{"formula": "YSc2InN4", "sg": "#25", "case": "at a (001) biaxial strain of +2%, indices referred to the ordered structure's axes", "xc": "DFT (PBEsol)", "unit-cell parameter a [angstrom]": 3.331, "b-axis lattice constant [angstrom]": 4.715, "c-axis lattice parameter [angstrom]": 6.461}
{"formula": "CuInS2", "sg": "#194", "xc": "DFT (PBE)", "unit-cell parameter a [angstrom]": 3.939, "c-axis lattice parameter [angstrom]": 14.05}
{"formula": "PtAuSn2", "sg": "#164", "case": "substitutional In on the Sn site (In_Sn), substitution level 1/18", "xc": "DFT (PBE)", "unit-cell parameter a [angstrom]": 4.286, "c-axis lattice parameter [angstrom]": 5.581, "doped-site bond distance d_avg, averaged over the 6 nearest neighbours [angstrom]": 2.856, "ΔV/V (per-atom volumes) [%]": -0.158}
{"formula": "La2YLuO6", "sg": "#8", "xc": "DFT (PBE)", "unit-cell parameter a [angstrom]": 13.64, "b-axis lattice constant [angstrom]": 3.814, "c-axis lattice parameter [angstrom]": 6.519, "ρ_calc [g/cm³]": 7.067, "mean nearest-neighbour (NN) spacing [angstrom]": 2.294, "β (conventional cell) [degrees]": 117.9}